DFT-PBEsol run on a 3-atom Co cluster on bare Ge(100), with buckled dimers (p(2×2)), lowest form found, including any reaction with the surface (remark: the same calculation in r2SCAN+rVV10 missed its lab check; an atom lies within the surface; may include a change of the surface itself; it reacts with the surface, and a lower structure may well be missing) finished: island binding energy per atom with respect to well-separated adatoms (> 0 if bound) = 0.61 eV
LAK + Landauer transport run on Σ41 (910)[001] symmetric tilt grain boundary in bcc Ta (remark: the same calculation in r2SCAN missed its lab check; a lower structure may exist) finished: area-specific resistance = 0.427 fΩ m², average reflection probability R = 41.9 %, G/A (Landauer) = 0.9830 ×10¹⁵ S/m²
r2SCAN+rVV10 run on hydroxylated monoclinic HfO2(-111) surface (2.3 terminal OH/nm², 2.3 bridging OH/nm²), surface Hf atom (bonded to 6 O, and to O of the adsorbate; 1.6 Å below the adsorbate-free surface's top heavy atom) beside the adsorbed product of the step O-H* + Hf(MeCp)2Me(OMe) → O-Hf(MeCp)Me(OMe)* + MeCpH, adsorbed at a surface density of 0.76 × 10¹⁴ per cm² (remark: the product may have lower forms) finished: shortest Hf–O bond length = 2.03 Å, longest Hf-O bond distance = 2.23 Å, bond length between surface Hf and adsorbate O = 2.17 Å
DD-RSH-CAM run on zinc-blende AlSb, Cr interstitial defect (remark: a lower state may be missing; spin-orbit coupling matters here, and is left out; a less sure level; may be too deep; less sure for a partly filled d or f shell; a charge may not be stable; this method missed its lab check) finished: donor level (0/+) above E_v = 1.53 eV, donor level (0/+) below E_c = 0.26 eV
CCSD(T)//ωB97X-D3(BJ) run on dissociative (e,2e) reaction of gas-phase SiHBrI leading to neutral SiHBr and the I⁺ ion (remark: not checked against measurements) finished: thermodynamic threshold energy at 0 K = 12.06 eV
CCSD(T)//ωB97X-D3(BJ) run on production of NH2⁻ plus AlF by dissociative attachment of a free electron to vapor-phase AlF(NH2) (remark: not checked against measurements) finished: thermodynamic threshold energy at 0 K = 1.61 eV
ωB97X-D3(BJ) run on gas-phase reaction WCl5 + SiH(OSiH3)3 → WHCl4 + SiCl(OSiH3)3, second reactant: a molecular model of a hydride; surface modeled: silica finished: entropy of activation at 298 K with respect to the free reactants (doublet channel, 1 bar standard state) = -200.2 J/(mol K), ΔZPE‡ (doublet, relative to separated reactants) = 4.3 kJ/mol
DFT (LDA) run on layered hexagonal Al0.83Sc0.17N (held flat) where O fills 6.25% of the anion sites and compensating vacancies fill 2.08% of the cation sites, zero external stress, random alloy modelled by one Al39Sc8N45O3 SQS (remark: not checked against measurements) finished: energy relative to the wurtzite phase = 91.3 meV per formula unit